1. wurtzite ZnS (P63mc), neutral Zn vacancy, 36-atom cell, Zn-rich: r2SCAN+rVV10 (remark: doubtful: it includes the strain energy of another functional's geometry) formation energy 4.6 eV
2. delafossite CuScO2 (R-3m), neutral V_O center, 28-atom supercell, referenced to the pure elements: DFT-PBE formation energy 5.2 eV
3. B2 ZrRu (Pm-3m), neutral V_Ru center, zirconium-rich, 32 atoms/cell: DFT-r2SCAN formation energy 0.7 eV
4. Ga2AsSb (P3m1), neutral Cu interstitial, 36-atom cell, from the pure elements: AM05 (remark: doubtful: it includes the strain energy of another functional's geometry) formation energy 1.4 eV
5. SnSi5Ge6 (Pmm2), neutral Si vacancy (site 3 of 3), 24-atom cell, from the pure elements: DFT-PBEsol formation energy 2.5 eV
6. SnGe2SeTe2 (P3m1), neutral V_Sn center, 24-atom supercell, referenced to the pure elements: WC (remark: doubtful: it includes the strain energy of another functional's geometry) formation energy 1.0 eV
7. ordered Ge0.5Si2.5N4 (Pm), neutral V_N center (site 3 of 8), 28-atom supercell, referenced to the pure elements: DFT-r2SCAN formation energy 3.8 eV
8. HfSnS3Se (P3m1), neutral Sn interstitial, 24-atom cell, from the pure elements: LAK (remark: doubtful: it includes the strain energy of another functional's geometry) formation energy 3.3 eV
9. ordered In0.5Ga0.5N (Cm), neutral V_N center (site 6 of 6), 36-atom supercell, referenced to the pure elements: DFT (LDA) (remark: doubtful: it includes the strain energy of another functional's geometry) formation energy 2.6 eV
10. ordered In0.5Ga0.5S (R3m), neutral V_S center (next to 3 Ga), 28-atom supercell, referenced to the pure elements: DFT (LDA) (remark: doubtful: it includes the strain energy of another functional's geometry) formation energy 3.6 eV
11. NiSb2 (Pnnm), neutral Sb_i center, nickel-rich, 24 atoms/cell: MS2 (remark: doubtful: it includes the strain energy of another functional's geometry) formation energy 1.9 eV
12. α-Ga4GeO8, neutral V_Ga center (6-fold site), 26-atom supercell, referenced to the pure elements: DFT-PBE formation energy 9.4 eV
13. ZnO, neutral V_O center, zinc-rich, 36 atoms/cell: DFT-PBE formation energy 0.9 eV
14. BaTe2 (I4/mcm), neutral V_Te center, barium-rich, 24 atoms/cell: PBE+D4 (remark: doubtful: it includes the strain energy of another functional's geometry) formation energy -1.7 eV
15. PbCdTe2 (R-3m), neutral V_Pb center, 28-atom supercell, referenced to the pure elements: MACE-MPA-0 (machine-learned potential) formation energy 1.4 eV
16. ordered Ga0.5Al0.5P0.5Sb0.5 (P3m1), neutral P_Ga center, 36-atom supercell, referenced to the pure elements: MACE-MPA-0 (machine-learned potential) formation energy 1.9 eV
17. Heusler FeCo2Ge (Fm-3m), neutral Fe vacancy, 32-atom cell, from the pure elements: PET-OMat-S (machine-learned potential) formation energy 0.6 eV
18. HfTi2N3 (P-3m1), neutral V_Ti center, 24-atom supercell, referenced to the pure elements: DFT-r2SCAN formation energy 3.1 eV
19. LaYAl6 (P-6m2), neutral V_La center, 48-atom supercell, referenced to the pure elements: DFT-PBE (remark: doubtful: it includes the strain energy of another functional's geometry) formation energy 3.4 eV
20. BaTiO3 (Amm2), neutral V_O center (next to 1 Ti), 30-atom supercell, referenced to the pure elements: DFT-PBE formation energy 5.3 eV
21. B2 RuAl (Pm-3m), neutral Al_Ru center, ruthenium-rich, 32 atoms/cell: PET-MAD-S 1.6 (machine-learned potential) formation energy 1.5 eV
22. Zr2N2O (P21/m), neutral O vacancy, 40-atom cell, from the pure elements: DFT-PBE (remark: doubtful) formation energy 4.1 eV
23. ZrGeSb (P4/nmm), neutral Zr interstitial, 24-atom cell, from the pure elements: PET-OMAD-S (machine-learned potential) formation energy 2.3 eV
24. FePd (R-3m), neutral Fe-on-Pd antisite, 32-atom cell, Fe-rich: SevenNet-l3i5 (machine-learned potential) formation energy 0.1 eV
25. ordered In0.4Ga0.4Al0.2P (Cm), neutral V_P center (next to 1 Al, 2 Ga and 1 In), 30-atom supercell, referenced to the pure elements: DFT (LDA) (remark: doubtful: it includes the strain energy of another functional's geometry) formation energy 3.4 eV
26. AlB2-type YB2 (P6/mmm), neutral B vacancy, under -1% of biaxial strain in the (0001) plane, 36-atom cell, Y-rich: DFT-PBE formation energy 1.5 eV
27. ordered Ge2Sn0.5Si0.5N4 (R3m), neutral V_Ge center (4-fold site), 28-atom supercell, referenced to the pure elements: AM05 (remark: doubtful: it includes the strain energy of another functional's geometry) formation energy 8.3 eV
28. ordered In0.8Al0.2P0.8As0.2 (Cm), neutral As_i center, 30-atom supercell, referenced to the pure elements: MACE-MPA-0 (machine-learned potential) formation energy 1.7 eV
29. WVSe4 (P-6m2), neutral V-on-W antisite, 24-atom cell, from the pure elements: SevenNet-l3i5 (machine-learned potential) (remark: doubtful: it includes the strain energy of another functional's geometry) formation energy -0.5 eV
30. Ca3Ag3As2P (P31m), neutral Ag interstitial, 27-atom cell, from the pure elements: DFT-PBEsol formation energy 3.3 eV
31. GeSi2O6 (C2), neutral V_Si center, 36-atom supercell, referenced to the pure elements: DFT (LDA) (remark: doubtful: it includes the strain energy of another functional's geometry) formation energy 16.1 eV
32. ordered Ge1.5Si1.5N4 (R3), neutral V_N center (next to 1 Ge and 2 Si), 28-atom supercell, referenced to the pure elements: DFT-PBE (remark: doubtful: it includes the strain energy of another functional's geometry) formation energy 3.6 eV